First-principles data

Ag₂Ga₂SSe₃ (C2, No. 5), biaxially strained by +0.8% in the (001) plane; PBEsol; minimum optical phonon frequency ω_min at the Γ point (imaginary modes negative) 25.53 cm⁻¹
NiCu3Ag2 (P-3m1); r2SCAN (remark: doubtful); minimum optical phonon frequency ω_min at the Γ point (imaginary modes negative) 48.00 cm⁻¹